Calculated properties

When a La(Hf)-Zr(Hf) pair in monoclinic HfO2 (space group P2_1/c, #14) (q = 0, S = 1/2, approximately C1 symmetry) is calculated with r²SCAN on HSE06 geometries, the N↑ − N↓ summed over all Hf atoms is -0.03 electrons, the N↑ − N↓ summed over all La atoms is 0.03 electrons, the N↑ − N↓ summed over all O atoms is 1.00 electrons and the N↑ − N↓ summed over all Zr atoms is 0.00 electrons.
We ran PBEsol ΔSCF on r²SCAN+rVV10 geometries on a C atom (bonded to 2 H, C and Al; one of 2 alike) of intact adsorbed AlEt3 on bare AlN(10-10) (coverage 1.08 per nm²) (remark: its lab check passed, but had no case like this; partly dissociated, with a bond stretched by over 18%; at best metastable, as a reacted form is lower) and found that its C 1s core-level binding energy (CLBE, from the surface's pre-adsorption vacuum level, aligned to one measured peak) is 288.69 eV.
We ran LAK on r²SCAN geometries on an O atom (bonded to 2 In and 2 Zn; 3.22 Å from the defect) at an O vacancy holding one H (charge -1; as H on metal; the missing O was bonded to 1 Ga and 3 Zn; nearest metals Ga at 1.8 Å, Zn at 1.9 Å, Zn at 2.5 Å, Zn at 2.9 Å and Zn at 3.3 Å) in amorphous multicomponent oxide with In, Ga and Zn cations in a mole ratio of 2:1:3 (remark: such values missed their lab check; a learned potential made the glass; it may ionize in a larger cell; metals trap two of the electrons, and in HSE06 such forms are almost never as stable as charge +1) and found that its ¹⁷O C_Q is 2.55 MHz.
We ran r²SCAN+rVV10 on the reaction O-WF5* + AcOH → O-WF4(OAc)* + HF (co-reactant's ligand exchange; following O-H* + WF6 → O-WF5* + HF; the grafted W is bonded to one O of the surface) on α-cristobalite SiO2(101) slab with 4.9 single Si–OH groups per square nanometer of surface (1.63 nm² supercell) and found that its ΔZPE (adsorbed reactants → transition state) is -0.05 eV, its vibrational zero-point contribution to the saddle-point energy relative to the reactants at infinite separation is -0.01 eV, its change in zero-point energy upon adsorption, before any reaction is 0.04 eV and its ΔZPE (separated reactants → separated products) is -0.10 eV.